Relaxed structures from a DFT study of these cases:
- the reaction Ti* + Hacnac(g) → Ti(acnac)* + H* (on O) (acnac = 4-iminopent-2-en-2-olate) at a top Ti atom (originally bonded to 5 O) on bare anatase TiO2(101)
- a top Ti atom (originally bonded to 5 O) carrying 1 acnac (the surface has 1 H on its O atoms; acnac = 4-iminopent-2-en-2-olate) on bare anatase TiO2(101)

They can include metastable forms and reference structures, such as a clean host or a free molecule. Learned potentials proposed many of the starting structures, and made any amorphous part.

A slab (C5H9NO129Ti64), relaxed in r2SCAN+rVV10 with the first 48 atoms held:
208
Lattice="12.7285 0 0 -3.7716 12.1569 0 0 0 32.5" pbc="T T F"
O 11.499 0.903 6
O 6.255 2.423 6
O 1.01 3.942 6
O 8.494 5.462 6
O 3.249 6.982 6
O -1.995 8.501 6
O 5.488 10.021 6
O 0.244 11.54 6
O 8.688 0.63 6.66
O 3.443 2.15 6.66
O 10.927 3.67 6.66
O 5.682 5.189 6.66
O 0.438 6.709 6.66
O 7.922 8.229 6.66
O 2.677 9.748 6.66
O -2.568 11.268 6.66
Ti 2.732 0.33 6.878
Ti 10.216 1.849 6.878
Ti 4.971 3.369 6.878
Ti -0.273 4.889 6.878
Ti 7.211 6.408 6.878
Ti 1.966 7.928 6.878
Ti 9.45 9.448 6.878
Ti 4.205 10.967 6.878
Ti 12.449 0.203 7.408
O 1.151 1.494 7.402
Ti 7.205 1.722 7.408
O 8.635 3.014 7.402
Ti 1.96 3.242 7.408
O 3.39 4.533 7.402
Ti 9.444 4.762 7.408
O -1.854 6.053 7.402
Ti 4.199 6.281 7.408
O 5.63 7.573 7.402
Ti -1.045 7.801 7.408
O 0.385 9.092 7.402
Ti 6.439 9.32 7.408
O 7.869 10.612 7.402
Ti 1.194 10.84 7.408
O 2.624 12.132 7.402
O 10.98 1.286 8.378
O 5.735 2.806 8.378
O 0.491 4.326 8.378
O 7.974 5.845 8.378
O 2.73 7.365 8.378
O -2.515 8.884 8.378
O 4.969 10.404 8.378
O -0.276 11.924 8.378
O 7.547 1.466 9.45
O 2.3 2.99 9.449
O 9.792 4.511 9.447
O 4.538 6.032 9.446
O 6.78 9.072 9.446
O -3.709 12.109 9.447
O -0.694 7.546 9.464
O 1.542 10.582 9.464
Ti 11.385 0.987 10.321
Ti 6.134 2.5 10.322
Ti 0.896 4.03 10.322
Ti 8.385 5.553 10.32
Ti 3.121 7.077 10.305
Ti -2.084 8.574 10.317
Ti 5.369 10.106 10.319
Ti 0.144 11.609 10.321
O 4.699 1.22 10.381
O -0.548 2.748 10.377
O 6.938 4.264 10.375
O 1.694 5.786 10.386
O 9.184 7.303 10.38
O 3.93 8.823 10.385
O -1.307 10.34 10.382
O 6.167 11.864 10.379
O 2.373 0.592 10.924
O 9.856 2.114 10.932
O 4.611 3.63 10.919
O -0.629 5.152 10.945
O 6.855 6.673 10.916
O 1.611 8.19 10.948
O 9.092 9.713 10.919
O 3.847 11.228 10.947
Ti 8.429 0.823 10.989
Ti 3.18 2.33 10.985
Ti 10.668 3.859 10.986
Ti 5.438 5.37 10.968
Ti 0.186 6.892 11.048
Ti 7.675 8.426 10.978
Ti 2.424 9.937 11.038
Ti -2.824 11.455 10.983
O 12.238 0.36 11.841
O 6.991 1.875 11.845
O 1.75 3.401 11.845
O 9.235 4.917 11.841
O 3.982 6.443 11.842
O 6.224 9.472 11.842
O -1.253 7.957 11.855
O 0.984 10.993 11.856
O 5.758 5.134 12.928
O 7.998 8.172 12.94
O -2.492 11.211 12.947
O 8.768 0.574 12.958
O 3.521 2.098 12.95
O 11.008 3.61 12.957
O 0.53 6.653 13.002
O 2.757 9.68 13.003
Ti 4.278 6.22 13.739
Ti 12.578 0.11 13.805
Ti 7.321 1.61 13.814
Ti 2.082 3.159 13.805
Ti 9.584 4.682 13.809
Ti -0.879 7.69 13.818
Ti 6.554 9.23 13.792
Ti 1.342 10.719 13.825
O 5.902 0.329 13.872
O 0.654 1.862 13.866
O 8.147 3.371 13.857
O 2.888 4.906 13.888
O 10.391 6.416 13.865
O 5.129 7.935 13.894
O -0.102 9.451 13.88
O 7.371 10.977 13.863
O 11.062 1.224 14.426
O 5.821 2.739 14.418
O 0.572 4.261 14.441
Ti 6.645 4.481 14.414
O 8.061 5.788 14.392
O -2.434 8.828 14.404
O 5.054 10.344 14.422
O -0.2 11.863 14.408
Ti 4.364 1.446 14.469
Ti -0.871 2.981 14.479
O 2.823 7.298 14.495
Ti 8.872 7.555 14.455
Ti -1.633 10.576 14.468
Ti 5.852 12.1 14.478
Ti 1.384 6 14.639
Ti 3.63 9.058 14.61
O 2.963 2.5 15.343
O 5.196 5.519 15.297
O 7.452 8.585 15.329
O -3.045 11.621 15.339
O 8.196 0.969 15.355
O 10.448 4.031 15.351
O -0.066 7.072 15.386
O 2.175 10.108 15.392
O 4.76 1.159 16.417
O -0.493 2.688 16.433
O 7.028 4.252 16.397
O 9.258 7.254 16.408
O -1.239 10.286 16.417
O 6.238 11.812 16.426
O 1.699 5.702 16.516
O 4.03 8.866 16.505
Ti 5.406 5.398 17.161
O 6.366 7.027 17.342
Ti 7.756 8.343 17.333
Ti 8.52 0.71 17.395
O 1.856 0.964 17.376
Ti 3.286 2.274 17.37
O 9.306 2.51 17.355
Ti 10.791 3.794 17.394
O 4.093 4.005 17.389
O -1.172 5.519 17.426
Ti 0.311 6.793 17.41
O 1.104 8.554 17.432
Ti 2.548 9.821 17.415
O 8.584 10.092 17.361
Ti -2.706 11.369 17.378
O 3.34 11.603 17.443
Ti 7.81 3.627 17.838
O 3.98 6.463 17.791
Ti 5.507 0.6 17.92
Ti 0.277 2.113 17.925
Ti 9.996 6.716 17.921
Ti -0.481 9.721 17.917
Ti 7.014 11.248 17.918
O 7.05 1.846 18.142
O -1.218 7.915 18.145
Ti 4.776 8.186 18.143
O 6.319 9.433 18.147
O 1.035 10.952 18.147
O 12.309 0.299 18.164
O 1.794 3.318 18.163
O 9.258 4.867 18.158
Ti 2.541 5.131 18.2
O 9.499 0.051 18.8
O 4.251 1.585 18.795
O 11.709 3.065 18.804
O 6.381 4.561 18.822
O 8.681 7.637 18.788
O -1.767 10.673 18.795
O 1.158 6.135 18.875
O 3.428 9.136 18.882
H 5.731 4.167 19.419
O 3.383 5.09 19.935
N 5.547 7.434 20.022
H 6.542 7.657 19.981
H 1.036 5.365 21.132
C 3.127 5.681 21.075
C 5.21 7.126 21.24
C 3.942 6.609 21.669
C 1.9 5.186 21.776
H 1.977 4.105 21.918
H 7.161 7.705 21.97
C 6.21 7.33 22.348
H 1.747 5.671 22.737
H 3.687 6.845 22.696
H 6.376 6.4 22.894
H 5.81 8.052 23.064

A slab (C5H9NO129Ti64), relaxed in r2SCAN+rVV10 with the first 48 atoms held:
208
Lattice="12.7285 0 0 -3.7716 12.1569 0 0 0 32.5" pbc="T T F"
O 11.499 0.903 6
O 6.255 2.423 6
O 1.01 3.942 6
O 8.494 5.462 6
O 3.249 6.982 6
O -1.995 8.501 6
O 5.488 10.021 6
O 0.244 11.54 6
O 8.688 0.63 6.66
O 3.443 2.15 6.66
O 10.927 3.67 6.66
O 5.682 5.189 6.66
O 0.438 6.709 6.66
O 7.922 8.229 6.66
O 2.677 9.748 6.66
O -2.568 11.268 6.66
Ti 2.732 0.33 6.878
Ti 10.216 1.849 6.878
Ti 4.971 3.369 6.878
Ti -0.273 4.889 6.878
Ti 7.211 6.408 6.878
Ti 1.966 7.928 6.878
Ti 9.45 9.448 6.878
Ti 4.205 10.967 6.878
Ti 12.449 0.203 7.408
O 1.151 1.494 7.402
Ti 7.205 1.722 7.408
O 8.635 3.014 7.402
Ti 1.96 3.242 7.408
O 3.39 4.533 7.402
Ti 9.444 4.762 7.408
O -1.854 6.053 7.402
Ti 4.199 6.281 7.408
O 5.63 7.573 7.402
Ti -1.045 7.801 7.408
O 0.385 9.092 7.402
Ti 6.439 9.32 7.408
O 7.869 10.612 7.402
Ti 1.194 10.84 7.408
O 2.624 12.132 7.402
O 10.98 1.286 8.378
O 5.735 2.806 8.378
O 0.491 4.326 8.378
O 7.974 5.845 8.378
O 2.73 7.365 8.378
O -2.515 8.884 8.378
O 4.969 10.404 8.378
O -0.276 11.924 8.378
O 7.548 1.465 9.447
O 2.299 2.99 9.446
O 9.791 4.512 9.45
O 4.538 6.032 9.446
O 6.781 9.071 9.449
O -3.71 12.108 9.447
O -0.695 7.545 9.464
O 1.542 10.581 9.465
Ti 11.385 0.987 10.321
Ti 6.135 2.501 10.321
Ti 0.894 4.032 10.319
Ti 8.385 5.555 10.322
Ti 3.12 7.077 10.306
Ti -2.09 8.577 10.321
Ti 5.37 10.105 10.322
Ti 0.148 11.604 10.317
O 4.701 1.219 10.38
O -0.549 2.749 10.379
O 6.939 4.265 10.375
O 1.692 5.787 10.385
O 9.182 7.305 10.382
O 3.931 8.822 10.386
O -1.308 10.339 10.382
O 6.168 11.864 10.377
O 2.372 0.592 10.92
O 9.856 2.115 10.932
O 4.613 3.63 10.916
O -0.629 5.153 10.947
O 6.854 6.674 10.919
O 1.61 8.189 10.948
O 9.093 9.712 10.925
O 3.848 11.228 10.946
Ti 8.43 0.822 10.986
Ti 3.182 2.327 10.978
Ti 10.667 3.86 10.989
Ti 5.437 5.37 10.968
Ti 0.182 6.895 11.038
Ti 7.671 8.427 10.985
Ti 2.428 9.935 11.048
Ti -2.822 11.457 10.983
O 12.237 0.359 11.841
O 6.995 1.877 11.841
O 1.753 3.403 11.842
O 9.235 4.922 11.845
O 3.982 6.442 11.842
O 6.226 9.476 11.845
O -1.252 7.957 11.856
O 0.984 10.993 11.855
O 3.519 2.093 12.94
O 5.758 5.134 12.928
O -2.491 11.213 12.947
O 8.769 0.571 12.957
O 11.005 3.61 12.958
O 0.527 6.653 13.002
O 7.994 8.169 12.95
O 2.757 9.677 13.002
Ti 4.282 6.225 13.739
Ti 12.577 0.108 13.806
Ti 7.323 1.613 13.809
Ti 2.081 3.159 13.792
Ti 9.586 4.685 13.814
Ti -0.885 7.697 13.824
Ti 6.555 9.23 13.805
Ti 1.35 10.715 13.818
O 5.906 0.329 13.865
O 0.655 1.861 13.863
O 8.149 3.374 13.857
O 2.896 4.905 13.894
O 10.389 6.419 13.871
O 5.124 7.942 13.888
O -0.102 9.451 13.88
O 7.37 10.978 13.866
O 11.063 1.226 14.427
O 5.816 2.74 14.392
O 0.573 4.262 14.422
Ti 6.644 4.48 14.414
O 8.064 5.783 14.418
O -2.434 8.83 14.408
O 5.055 10.346 14.441
O -0.198 11.863 14.405
Ti 4.368 1.442 14.455
Ti -0.868 2.98 14.478
O 2.821 7.296 14.495
Ti 8.867 7.558 14.469
Ti -1.63 10.581 14.468
Ti 5.85 12.102 14.479
Ti 1.379 6.004 14.61
Ti 3.635 9.055 14.639
O 2.964 2.493 15.329
O 5.224 5.557 15.297
O 7.445 8.583 15.343
O -3.047 11.618 15.339
O 8.201 0.981 15.351
O 10.458 4.04 15.354
O -0.055 7.081 15.391
O 2.181 10.121 15.387
O 4.77 1.163 16.408
O -0.478 2.697 16.427
O 6.976 4.182 16.397
O 9.259 7.265 16.417
O -1.237 10.29 16.417
O 6.242 11.829 16.433
O 1.681 5.678 16.505
O 4.013 8.843 16.516
Ti 5.402 5.392 17.161
Ti 3.285 2.275 17.333
O 4.129 3.992 17.343
Ti 8.529 0.724 17.394
O 1.859 0.965 17.361
O 9.315 2.522 17.356
Ti 10.801 3.807 17.395
O -1.138 5.526 17.444
Ti 0.33 6.811 17.415
O 6.343 7.059 17.389
Ti 7.757 8.342 17.37
O 1.112 8.566 17.432
Ti 2.559 9.844 17.41
O 8.584 10.096 17.376
Ti -2.705 11.37 17.378
O 3.337 11.638 17.426
Ti 7.805 3.62 17.839
O 3.962 6.438 17.791
Ti 5.503 0.617 17.921
Ti 0.29 2.123 17.918
Ti 10.013 6.717 17.92
Ti -0.473 9.733 17.917
Ti 7.019 11.263 17.925
O 1.818 3.323 18.148
O 9.281 4.874 18.142
Ti 2.552 5.168 18.142
O -1.199 7.92 18.147
O 1.034 10.972 18.145
O 12.317 0.309 18.165
O 7.05 1.87 18.158
Ti 4.807 8.207 18.2
O 6.318 9.457 18.163
O 9.497 0.063 18.804
O 4.233 1.6 18.788
O 11.72 3.067 18.8
O 6.489 4.708 18.822
O 8.7 7.625 18.795
O -1.762 10.68 18.795
O 1.244 6.173 18.882
O 3.438 9.23 18.875
H 6.671 5.445 19.42
O 5.096 7.414 19.935
H 3.573 3.639 19.984
N 3.495 4.656 20.023
C 4.456 7.486 21.074
H 4.135 9.576 21.131
C 3.685 5.071 21.241
C 3.807 6.435 21.668
C 4.567 8.805 21.773
H 5.622 9.053 21.909
H 3.697 3.038 21.975
C 3.774 4.057 22.352
H 3.505 6.61 22.694
H 4.063 8.807 22.737
H 4.708 4.171 22.905
H 2.961 4.229 23.061

A slab (C5H9NO129Ti64), relaxed in r2SCAN+rVV10 with the first 48 atoms held:
208
Lattice="12.7285 0 0 -3.7716 12.1569 0 0 0 32.5" pbc="T T F"
O 11.499 0.903 6
O 6.255 2.423 6
O 1.01 3.942 6
O 8.494 5.462 6
O 3.249 6.982 6
O -1.995 8.501 6
O 5.488 10.021 6
O 0.244 11.54 6
O 8.688 0.63 6.66
O 3.443 2.15 6.66
O 10.927 3.67 6.66
O 5.682 5.189 6.66
O 0.438 6.709 6.66
O 7.922 8.229 6.66
O 2.677 9.748 6.66
O -2.568 11.268 6.66
Ti 2.732 0.33 6.878
Ti 10.216 1.849 6.878
Ti 4.971 3.369 6.878
Ti -0.273 4.889 6.878
Ti 7.211 6.408 6.878
Ti 1.966 7.928 6.878
Ti 9.45 9.448 6.878
Ti 4.205 10.967 6.878
Ti 12.449 0.203 7.408
O 1.151 1.494 7.402
Ti 7.205 1.722 7.408
O 8.635 3.014 7.402
Ti 1.96 3.242 7.408
O 3.39 4.533 7.402
Ti 9.444 4.762 7.408
O -1.854 6.053 7.402
Ti 4.199 6.281 7.408
O 5.63 7.573 7.402
Ti -1.045 7.801 7.408
O 0.385 9.092 7.402
Ti 6.439 9.32 7.408
O 7.869 10.612 7.402
Ti 1.194 10.84 7.408
O 2.624 12.132 7.402
O 10.98 1.286 8.378
O 5.735 2.806 8.378
O 0.491 4.326 8.378
O 7.974 5.845 8.378
O 2.73 7.365 8.378
O -2.515 8.884 8.378
O 4.969 10.404 8.378
O -0.276 11.924 8.378
O 2.302 2.991 9.447
O 9.787 4.505 9.448
O 4.539 6.029 9.449
O -0.698 7.55 9.449
O 6.778 9.071 9.447
O -3.708 12.11 9.448
O 7.552 1.464 9.462
O 1.545 10.585 9.467
Ti 11.382 0.987 10.321
Ti 6.152 2.492 10.32
Ti 0.896 4.027 10.32
Ti 8.373 5.541 10.321
Ti 3.134 7.07 10.32
Ti -2.104 8.594 10.321
Ti 5.36 10.115 10.305
Ti 0.155 11.611 10.317
O 4.703 1.221 10.383
O -0.55 2.746 10.378
O 6.938 4.26 10.381
O 1.691 5.787 10.378
O 9.177 7.304 10.375
O 3.933 8.825 10.386
O -1.306 10.343 10.382
O 6.169 11.861 10.384
O 2.374 0.595 10.923
O 9.858 2.111 10.943
O 4.612 3.631 10.923
O -0.633 5.154 10.933
O 6.851 6.67 10.919
O 1.61 8.192 10.945
O 9.094 9.713 10.919
O 3.85 11.228 10.948
Ti 8.435 0.819 11.031
Ti 3.185 2.336 10.984
Ti 10.668 3.861 10.985
Ti 5.419 5.369 10.983
Ti 0.178 6.899 10.988
Ti 7.677 8.411 10.969
Ti -2.816 11.467 10.984
Ti 2.427 9.93 11.05
O 12.235 0.356 11.843
O 1.749 3.399 11.841
O 9.232 4.915 11.842
O 3.989 6.443 11.845
O -1.254 7.959 11.843
O 6.22 9.48 11.843
O 6.995 1.874 11.854
O 0.986 10.995 11.859
O 3.518 2.093 12.948
O 5.756 5.135 12.946
O 7.997 8.175 12.931
O -2.492 11.211 12.948
O 8.768 0.56 12.995
O 11.005 3.61 12.954
O 0.521 6.653 12.957
O 2.769 9.689 13.004
Ti 6.519 9.26 13.74
Ti 12.568 0.111 13.803
Ti 7.348 1.604 13.818
Ti 2.087 3.149 13.805
Ti 9.559 4.653 13.809
Ti 4.318 6.199 13.801
Ti -0.905 7.724 13.81
Ti 1.36 10.728 13.815
O 5.907 0.332 13.881
O 0.652 1.861 13.862
O 8.141 3.369 13.868
O 2.891 4.903 13.863
O 10.385 6.414 13.856
O 5.131 7.943 13.894
O -0.098 9.457 13.875
O 7.366 10.976 13.888
O 11.064 1.226 14.431
O 5.812 2.744 14.408
O 0.571 4.266 14.424
O 8.056 5.781 14.401
O 2.814 7.301 14.447
Ti 8.883 7.521 14.415
O -2.428 8.825 14.404
O -0.196 11.866 14.413
Ti 4.374 1.457 14.47
Ti -0.868 2.984 14.475
Ti 6.604 4.486 14.463
Ti 1.368 6.019 14.481
O 5.06 10.337 14.487
Ti -1.622 10.598 14.468
Ti 3.628 9.037 14.645
Ti 5.866 12.099 14.594
O 2.962 2.504 15.34
O 10.439 4.017 15.348
O 5.199 5.537 15.338
O 7.443 8.574 15.306
O -3.043 11.628 15.339
O 8.19 0.992 15.379
O -0.042 7.069 15.35
O 2.184 10.112 15.389
O 4.769 1.175 16.418
O -0.477 2.7 16.424
O 7.008 4.217 16.406
O 1.752 5.727 16.43
O 9.241 7.257 16.398
O -1.247 10.291 16.417
O 3.956 8.746 16.531
O 6.257 11.877 16.499
Ti 7.641 8.424 17.17
Ti 8.552 0.724 17.405
O 1.864 0.976 17.371
Ti 3.301 2.258 17.38
O 9.347 2.501 17.413
Ti 10.764 3.753 17.391
O 4.092 4.01 17.37
Ti 5.521 5.331 17.356
O -1.177 5.551 17.355
Ti 0.305 6.84 17.393
O 6.331 7.051 17.376
O 1.077 8.564 17.411
Ti 2.543 9.847 17.398
O 8.576 10.093 17.354
Ti -2.741 11.378 17.369
O 3.34 11.602 17.432
Ti 10.049 6.66 17.838
Ti 5.528 0.611 17.918
Ti 0.298 2.134 17.915
Ti 7.747 3.652 17.908
Ti 2.519 5.158 17.925
O 6.231 9.489 17.861
Ti -0.492 9.75 17.921
O 7.044 1.847 18.135
O 9.296 4.884 18.149
O 1.02 10.96 18.136
Ti 7 11.229 18.121
O 12.323 0.329 18.17
O 1.82 3.344 18.169
O 4.036 6.365 18.169
O -1.209 7.902 18.153
Ti 4.75 8.198 18.238
O 4.244 1.564 18.797
O 11.733 3.09 18.799
O 6.475 4.618 18.783
O 1.222 6.11 18.803
O 8.692 7.659 18.789
O -1.798 10.673 18.797
O 9.446 0.083 18.861
O 3.38 9.185 18.883
H 8.401 7.839 19.705
O 5.567 8.092 19.981
N 7.612 10.672 20.15
H 8.054 11.569 20.346
H 6.218 5.648 20.757
C 6.387 7.756 20.904
C 7.897 9.865 21.132
C 7.46 8.513 21.361
C 6.118 6.418 21.526
H 5.081 6.396 21.869
H -3.509 11.349 21.99
H 7.971 8.051 22.197
C 8.824 10.361 22.217
H 9.663 9.672 22.329
H 6.784 6.199 22.358
H 8.303 10.393 23.176

A slab (C5H9NO129Ti64), relaxed in r2SCAN+rVV10 with the first 48 atoms held:
208
Lattice="12.7285 0 0 -3.7716 12.1569 0 0 0 32.5" pbc="T T F"
O 11.499 0.903 6
O 6.255 2.423 6
O 1.01 3.942 6
O 8.494 5.462 6
O 3.249 6.982 6
O -1.995 8.501 6
O 5.488 10.021 6
O 0.244 11.54 6
O 8.688 0.63 6.66
O 3.443 2.15 6.66
O 10.927 3.67 6.66
O 5.682 5.189 6.66
O 0.438 6.709 6.66
O 7.922 8.229 6.66
O 2.677 9.748 6.66
O -2.568 11.268 6.66
Ti 2.732 0.33 6.878
Ti 10.216 1.849 6.878
Ti 4.971 3.369 6.878
Ti -0.273 4.889 6.878
Ti 7.211 6.408 6.878
Ti 1.966 7.928 6.878
Ti 9.45 9.448 6.878
Ti 4.205 10.967 6.878
Ti 12.449 0.203 7.408
O 1.151 1.494 7.402
Ti 7.205 1.722 7.408
O 8.635 3.014 7.402
Ti 1.96 3.242 7.408
O 3.39 4.533 7.402
Ti 9.444 4.762 7.408
O -1.854 6.053 7.402
Ti 4.199 6.281 7.408
O 5.63 7.573 7.402
Ti -1.045 7.801 7.408
O 0.385 9.092 7.402
Ti 6.439 9.32 7.408
O 7.869 10.612 7.402
Ti 1.194 10.84 7.408
O 2.624 12.132 7.402
O 10.98 1.286 8.378
O 5.735 2.806 8.378
O 0.491 4.326 8.378
O 7.974 5.845 8.378
O 2.73 7.365 8.378
O -2.515 8.884 8.378
O 4.969 10.404 8.378
O -0.276 11.924 8.378
O 2.301 2.991 9.446
O 9.788 4.506 9.449
O 4.538 6.029 9.445
O -0.699 7.55 9.45
O 6.778 9.074 9.448
O -3.708 12.111 9.449
O 7.553 1.463 9.463
O 1.544 10.584 9.464
Ti 11.381 0.988 10.321
Ti 6.162 2.488 10.316
Ti 0.893 4.026 10.32
Ti 8.379 5.544 10.32
Ti 3.132 7.067 10.319
Ti -2.107 8.591 10.322
Ti 5.371 10.111 10.319
Ti 0.139 11.623 10.313
O 4.704 1.22 10.383
O -0.55 2.746 10.378
O 6.941 4.259 10.379
O 1.69 5.787 10.379
O 9.179 7.305 10.378
O 3.929 8.825 10.382
O -1.307 10.345 10.381
O 6.17 11.862 10.386
O 2.377 0.595 10.921
O 9.858 2.111 10.945
O 4.612 3.632 10.919
O -0.634 5.153 10.934
O 6.851 6.671 10.911
O 1.61 8.191 10.948
O 9.093 9.715 10.92
Ti 8.44 0.813 11.047
Ti 3.191 2.343 10.982
Ti 10.667 3.86 10.991
Ti 5.425 5.368 10.976
Ti 0.176 6.899 10.991
Ti 7.668 8.414 10.977
Ti 2.428 9.93 11.02
O 3.848 11.227 10.951
Ti -2.821 11.464 10.986
O 12.235 0.357 11.844
O 1.748 3.397 11.839
O 9.234 4.918 11.843
O 3.992 6.442 11.841
O -1.25 7.965 11.844
O 6.218 9.477 11.848
O 6.997 1.876 11.853
O 0.987 10.994 11.855
O 3.518 2.094 12.945
O 5.763 5.138 12.936
O 7.994 8.171 12.926
O -2.491 11.217 12.949
O 8.768 0.556 12.999
O 11.006 3.609 12.96
O 0.514 6.65 12.96
O 2.766 9.69 13.009
Ti 12.566 0.115 13.805
Ti 7.363 1.602 13.812
Ti 2.081 3.146 13.803
Ti 9.572 4.666 13.811
Ti 4.313 6.185 13.789
Ti -0.91 7.72 13.814
Ti 6.554 9.25 13.789
Ti 1.327 10.755 13.783
O 5.905 0.336 13.872
O 0.65 1.86 13.865
O 8.149 3.37 13.866
O 2.89 4.899 13.86
O 10.394 6.414 13.855
O 5.125 7.944 13.901
O -0.094 9.46 13.879
O 7.363 10.981 13.887
O 11.064 1.228 14.44
O 5.813 2.749 14.398
O 0.572 4.264 14.423
Ti 6.616 4.484 14.449
O 8.06 5.783 14.4
O 2.808 7.297 14.426
Ti 8.868 7.533 14.43
O -2.427 8.831 14.389
O -0.195 11.87 14.409
Ti 4.383 1.472 14.466
Ti -0.873 2.983 14.487
Ti 1.363 6.019 14.484
O 5.062 10.328 14.517
Ti -1.63 10.594 14.472
Ti 3.632 9.031 14.575
Ti 5.872 12.088 14.638
O 2.961 2.5 15.336
O 5.197 5.521 15.322
O 7.471 8.582 15.302
O -3.043 11.624 15.34
O 8.182 0.996 15.379
O 10.446 4.03 15.355
O -0.036 7.078 15.358
O 2.179 10.143 15.393
O 4.776 1.18 16.415
O -0.474 2.711 16.434
O 7.008 4.202 16.401
O 1.752 5.725 16.427
O 9.266 7.271 16.379
O -1.243 10.288 16.42
O 3.871 8.714 16.525
O 6.255 11.892 16.513
Ti 5.499 5.267 17.325
O 6.318 7.05 17.309
Ti 7.785 8.397 17.28
Ti 2.493 9.907 17.28
Ti 8.575 0.751 17.398
O 1.861 0.978 17.361
Ti 3.286 2.241 17.375
O 9.343 2.52 17.414
Ti 10.779 3.8 17.397
O 4.098 3.987 17.352
O -1.142 5.541 17.397
Ti 0.288 6.825 17.401
O 1.105 8.576 17.443
O 8.587 10.11 17.384
Ti -2.723 11.389 17.379
O 3.335 11.612 17.429
O 6.221 9.472 17.803
Ti 5.541 0.641 17.919
Ti 0.285 2.147 17.934
Ti 7.759 3.668 17.913
Ti 2.52 5.163 17.921
Ti 9.984 6.718 17.904
Ti -0.491 9.741 17.927
Ti 4.917 8.147 18.004
O 9.29 4.896 18.143
O 4.052 6.346 18.127
O 1.044 10.963 18.137
O 12.327 0.338 18.169
O 7.042 1.864 18.152
O 1.826 3.342 18.169
O -1.199 7.919 18.15
Ti 7.043 11.243 18.196
O 8.68 7.661 18.735
O 4.232 1.557 18.797
O 11.728 3.096 18.812
O 6.468 4.645 18.777
O 1.241 6.113 18.806
O -1.767 10.701 18.797
O 9.415 0.101 18.861
O 3.508 9.26 18.912
H 3.749 9.819 19.66
H 5.79 6.69 19.965
N 5.674 7.704 19.978
O 7.262 10.522 19.959
C 6.545 10.589 21.044
H 10.068 0.536 21.098
C 5.803 8.159 21.186
C 5.835 9.542 21.583
C 6.624 11.898 21.769
H 5.836 6.15 21.986
H 7.669 12.098 22.02
C 5.928 7.181 22.324
H 5.47 9.722 22.588
H 6.024 11.909 22.677
H 6.889 7.314 22.825
H 5.152 7.381 23.067
